Crystal & Space group & Case & Functional & Remark & Result \\
\hline
Bi interstitial in a-Al$_{2}$O$_{3}$ & - & average of the lowest-energy sites of the cells & HSE06 on r2SCAN geometries & not checked against measurements; a learned potential made the glass & transition level above valence band (+3/+1) 2.66 eV; transition level above valence band (+1/0) 3.85 eV; transition level above valence band (0/-1) 3.86 eV \\
the gas-phase dissociation AlCl2(StBu) → AlCl(StBu) + Cl & - & - & r2SCAN-D4//ωB97X-D3(BJ) & not checked against measurements & bond dissociation energy at 0 K 4.90 eV \\
C & Fd-3m & interstitial H next to interstitial H, in its lowest form at each charge & hybrid DFT (HSE06) & - & relaxation volume (charge 0) 7.5 Å³; slope of the formation energy with tensile biaxial strain in the (001) plane (charge 0) -389 meV/%; slope of the formation energy with tensile strain under uniaxial stress along [110] (charge 0, minimum over orientations) -282 meV/%; slope of the formation energy with tensile strain under uniaxial stress along [110] (charge 0, maximum over orientations) -103 meV/% \\
surface step Al(Me-amd)(CH$_{3}$)$_{2}$(ads) → Al(Me-amd)(CH$_{3}$)(ads) + CH$_{3}$(ads) on the Al/Sc termination of Al$_{3}$Sc(111) & - & Me-amd: N,N'-dimethylacetamidinate & RPBE//rev-vdW-DF2 & this method puts whole depositions too far uphill & reaction energy (each species adsorbed separately) -0.35 eV \\
GaAs (F-43m) with 6.25% of the Ga atoms replaced by Si (1.4×10²¹ cm⁻³) & - & periodically repeated neutral dopants, lattice constants fixed at the undoped r2SCAN values, no SOC & TASK on r2SCAN geometries & not checked against measurements & Fermi level above the conduction band edge (undoped host with as many electrons in rigid bands) 0.816 eV; density of states at the Fermi level (undoped host with as many electrons in rigid bands) 6.2e+21 per eV per cm³ \\
bare C54-TiSi2(001) & - & MoO2Cl2 adsorbed on a full inhibitor layer of trimethoxy(propyl)silane (bound by Si(nPr)(OMe)3 → SiC5H13O2* + CH3O*; 1.3 per nm²), less one molecule per cell,, 1.57 nm² cell & rev-vdW-DF2//r2SCAN+rVV10 & not checked against measurements; the slab has a lower form & molecular adsorption energy (negative if bound) -4.62 eV \\
amorphous Ga-Zn oxide (Ga:Zn = 1:1) & - & Ga atom (neighbours O at 1.86, 1.92 and 1.93 Å; nearest metal Zn at 2.87 Å; 1.84 Å from the defect) with the most spin in its sphere at an O vacancy holding one H (charge 0; as H on metal; the missing O was bonded to 2 Ga and 2 Zn; nearest metals Ga at 1.8 Å, Ga at 1.8 Å, Zn at 2.3 Å, Zn at 2.3 Å and Zn at 3.5 Å) & HSE06 on r2SCAN geometries & a learned potential made the glass; this form is never the stable one in HSE06 & net s spin on the atom (in its PAW sphere) 0.156 electrons; net p spin on the atom (in its PAW sphere) 0.101 electrons; net d spin on the atom (in its PAW sphere) 0.011 electrons \\
Al on Ir(110) in pseudomorphic registry & - & - & DFT (PBEsol) & the same calculation in r2SCAN+rVV10 missed its lab check on wetting & energy per atom to add monolayer 1 from the unstrained bulk metal (negative if it wets) -2.20 eV; energy per atom to add monolayer 2 from the unstrained bulk metal -0.18 eV; energy per atom to add monolayer 3 from the unstrained bulk metal -0.20 eV; change in surface energy from the first monolayer, against the bulk metal -3.40 J/m²; binding energy per atom of the first monolayer against free atoms (positive if bound) 6.01 eV; energy per atom to bury the first monolayer under the substrate's top layer 0.66 eV \\